Computed values

Crystal & Space group & Case & Theory & Remark & Result \\
\hline
indium gallium zinc oxide & P2/m, monoclinic & complex formed by interstitial H and a Zn-on-Ga antisite defect, Ga and Zn ordered in rows, charge +1, spin 1/2, about C1 symmetry, nucleus: Ga with 5 O at 1.85 to 2.14 Å, 1.94 Å from the atom with the most spin & DD-PBE0 on HSE06 geometries & - & C$_{Q}$(⁶⁹Ga) 18.1 MHz; atomic spin population (Voronoi partitioning) -0.010 electrons \\
elementary step BHCl* + * → BH* + Cl* on Co(0001) & - & - & RPBE//rev-vdW-DF2 & - & activation energy from the adsorbed reactant 0.64 eV \\
the reaction Al(C2H5)2(Cp)* → Al(C2H5)2* + (Cp)* on Al/Sc-terminated Al3Sc(111) & - & - & harmonic transition-state theory on r²SCAN+rVV10//rev-vdW-DF2 & the same calculation in rev-vdW-DF2 missed its lab check on barriers & log10 of the forward rate coefficient in s⁻¹ at 200 °C 10.3; log10 of the forward rate coefficient in s⁻¹ at 300 °C 10.9; log10 of the forward rate coefficient in s⁻¹ at 400 °C 11.3; log₁₀(k_−1/s⁻¹), reverse step, per site with θ = 1 for each reacting adsorbate, T = 300 °C 1.8; log10 of the reactive sticking coefficient at 300 °C 0.0 \\
a free-standing (101) film of 8 cation layers cut from polar orthorhombic (Pca21) ZrO2 & - & polar axis c, with 2 × (F⁻ added on the positive face and O replaced by F on the negative face) per 37 Å² cell & r²SCAN+rVV10 & not checked against measurements & effective coordination number in cation layer 1, counted from the positively polarized surface 4.8; effective coordination number in cation layer 2, counted from the positively polarized surface 6.5; effective coordination number in cation layer 3, counted from the positively polarized surface 6.9; effective coordination number in cation layer 4, counted from the positively polarized surface 6.8; effective coordination number in cation layer 5, counted from the positively polarized surface 6.7; effective coordination number in cation layer 6, counted from the positively polarized surface 6.8 \\
cleavage of chain-like *C6 into 2 *CCC on the Al-terminated (110) facet of Al$_{3}$Ta & - & chain-C6: a chain of bare carbon atoms & r²SCAN+rVV10//rev-vdW-DF2 & not checked against measurements & ΔE$_{r}$ (each adsorbed species calculated separately) -2.58 eV \\
elementary step CH$_{2}$CHCHCH$_{2}$O* + * → CH$_{2}$CHCHCH$_{2}$* + O* on Ru(0001) & - & - & r²SCAN+rVV10//rev-vdW-DF2 & the same calculation in rev-vdW-DF2 missed its lab check & activation energy from the adsorbed reactant 0.75 eV \\
HfAl & Cmcm & 0.2 at.% excess Hf & r²SCAN + transition-state theory with r²SCAN vibrations & this method missed its lab check on diffusion in compounds; a lower path may exist & local Arrhenius slope at 300 °C, as an activation energy, of the net-transport (not tracer) diffusivity of Hf in the a direction 2.79 eV; log10 of the mass-transport (non-tracer) diffusion coefficient of Hf along the a axis in cm²/s at 100 °C -42.3; log10 of the mass-transport (non-tracer) diffusion coefficient of Hf along the a axis in cm²/s at 300 °C -29.2; log10 of the mass-transport (non-tracer) diffusion coefficient of Hf along the a axis in cm²/s at 400 °C -25.5; D$_{0}$ of Hf along the a axis for net transport (not tracer diffusion) 2e-05 cm²/s; activation volume for net-transport (non-tracer) diffusion of Hf along the a axis 0.63 atomic volumes \\
gas-phase reaction Al(CH3CH(CH2)CH3)Br2 → Al(CH3CH(CH2)CH3)Br + Br & - & - & PBE0-D3(BJ) & not checked against measurements & ΔH_298K of reaction 413.0 kJ mol⁻¹; entropy change on reaction at a temperature of 298 K and a pressure of 1 bar 134 J/(mol K) \\
gas-phase reaction ZrCl3(OPh) → ZrCl3 + OPh & - & - & ωB97M(2)//PBE0-D3(BJ) & not checked against measurements & bond strength as the dissociation enthalpy at T = 298 K 415.7 kJ mol⁻¹ \\
Fd-3m silicon host with aluminum impurities at 3.12% occupancy of the Si site (1.5×10²¹ cm⁻³) & - & periodic dopants in the neutral charge state, lattice vectors of the r2SCAN-relaxed undoped host, spin-orbit effects omitted & TASK on r²SCAN geometries & not checked against measurements & valence band maximum relative to the Fermi level 0.397 eV; energy difference between the conduction band edge and the Fermi level (E$_{c}$ − E$_{F}$) 1.316 eV \\
hydrogenated amorphous silicon carbonitride (SiCN:H) with 21% H (modelled as Si46N32C26H28) & - & reaction Si-H + HF → Si-F + H2 of one molecule with one Si-H bond, at one 1.47 Å bond picked for a low transition state, with the attacked Si bonded to 1 H, 2 N and 1 C, and the leaving H to 1 Si & rev-vdW-DF2 on r²SCAN+rVV10 geometries & the same calculation in r2SCAN+rVV10 missed its lab check on reaction energies; the glass is a bond-switching model; this glass's gap and easiest reactions may be those of defects & ΔE$_{r}$ (free gas + empty glass → reacted glass + free gaseous byproduct, < 0 if favorable) -1.18 eV \\
Σ3 (110) twist grain boundary in bcc Ta & - & - & PBEsol & not checked against measurements & separation work 4.90 J/m2 \\
Si-doped t-ZrO$_{2}$ (P42/nmc, 12.5% cation substitution, dopants clustered on adjacent sites) & - & Zr$_{28}$Si$_{4}$O$_{64}$ cell at its equilibrium lattice parameters & PBEsol & not checked against measurements; the tetragonal cell is distorted, and is tetragonal only on average & average ion-clamped dielectric constant ε$_{∞}$ 5.33 \\
surface dissociation step CH$_{3}$CH* + * → CH$_{2}$CH* + H* on Co/Si-terminated CoSi(100) & - & - & RPBE//rev-vdW-DF2 & not checked against measurements & ΔE$_{r}$ (each adsorbed species calculated separately) -0.06 eV \\
amorphous In-Ga-Zn-O (In:Ga:Zn = 3:1:2) & - & Zn atom (bonded to 4 O; 2.91 Å from the defect) at an O vacancy (charge 0; the missing O was bonded to 1 In, 1 Ga and 2 Zn; nearest metals Ga at 1.7 Å, In at 1.9 Å, Zn at 2.4 Å, Zn at 2.9 Å and Zn at 2.9 Å) & LAK on r²SCAN geometries & such values missed their lab check; a learned potential made the glass; includes a lasting rearrangement of the glass & ⁶⁷Zn quadrupolar coupling constant C_Q 19.8 MHz \\
Mo(NH2)Cl3 adsorbed on Mo/N-terminated β-Mo2N(001) & - & - & optB88-vdW//rev-vdW-DF2 & the same calculation in rev-vdW-DF2 missed its lab check & formation energy referenced to solid Mo and gas-phase HCl, NH$_{3}$ and H$_{2}$ -6.22 eV \\
gaseous SeH⁺ & - & triplet, cation of: selenium monohydride & ωB97X-D3(BJ) & - & ZPE correction 0.149 eV; harmonic frequency 2398 1/cm \\
β-Si$_{3}$N$_{4}$(0001) (6.0 NH$_{2}$/nm², 6.0 NH/nm²) & - & Cl atom (bonded to Al; one of 3 alike) of intact adsorbed AlCl3, θ = 0.67 nm⁻² & HSE06 ΔSCF on r²SCAN+rVV10 geometries & its lab check passed, but had no case like this & E$_{B}$(Cl 2p3/2) (adsorbate-free surface E$_{vac}$ = 0, calibrated to one experimental line) 203.16 eV \\
wurtzite Al$_{0.83}$Sc$_{0.17}$N doped with 8.33% Lu on the cation sites & - & stress-free, Al$_{36}$Sc$_{8}$Lu$_{4}$N$_{48}$ SQS supercell, one configuration & PBEsol & not checked against measurements & unit-cell edge length a 3.242 Å; cell parameter c 5.014 Å \\
reaction MoI4* + SiCl3* → MoI3* + SiCl3I* on Si-terminated hexagonal MoSi2(10-11) & - & - & r²SCAN+rVV10//rev-vdW-DF2 & the same calculation in rev-vdW-DF2 missed its lab check; the surface itself rearranges; close to its periodic image, so may depend on the cell's size; only an estimate, as no saddle converged; further bonds break past the saddle & E$_{a}$ relative to separately adsorbed reactants 0.64 eV \\
the aqueous conversion of [WO(HO2)(O2)2(H2O)]⁻ (distorted pentagonal bipyramidal, singlet, ligand bound by 5 O, protonated at O) to [WO(H2O2)(O2)2(OH)]⁻ (pentagonal bipyramidal, singlet, ligand bound by 4 O and 1 OH, protonated at O and coordinated O) & - & balanced by liquid water; ligand, in any protonation state: peroxide & LC-ωPBE-D3(BJ)/SMD//B3LYP-D4 with no outer waters & not checked against measurements; a structure keeps a stray imaginary mode & ΔG° at 25 °C -0.9 kJ mol⁻¹ \\
V_N near the SiO$_{2}$/GaN(1$\bar{1}$00) interface & - & GaN side of interface 2, depth 6.2 Å, 4 Ga first neighbours & r²SCAN & one site in one model; one charge is only metastable; the same calculation in HSE06 missed its lab check & thermodynamic charge transition level ε(+3/+2) referenced to the GaN valence band maximum -0.16 eV; thermodynamic charge transition level ε(+3/+1) referenced to the GaN valence band maximum -0.16 eV; thermodynamic charge transition level ε(+2/+1) referenced to the GaN valence band maximum -0.16 eV; thermodynamic charge transition level ε(0/-1) referenced to the GaN valence band maximum 2.57 eV \\
freestanding (11$\bar{2}$0)-oriented α-Al$_{2}$O$_{3}$ (corundum structure, R$\bar{3}$c) film 6 cation layers thick & - & indexed in a 4.8 × 4.8 × 13.0 Å basis, double-sided H$_{2}$O adsorption, 4 per side per 36 Å² cell & PBEsol on r²SCAN+rVV10 geometries & not checked against measurements & ΔE vs. bulk α phase (R$\bar{3}$c) + free H$_{2}$O at 0 K -104.3 meV per cation \\
Si–H bond-breaking reaction of the model silicon cluster SiH$_{2}$(SiH$_{3}$)-H with OH⁻ in water & - & associative attack at 1 molar etchant, with 3 more water molecules included explicitly & ωB97M-V/C-PCM//B3LYP-D4 & this method missed its lab check; the change with temperature is unreliable & log10 of the Eyring rate constant per bond (s⁻¹) at 80 °C and 1 M etchant 2.1 \\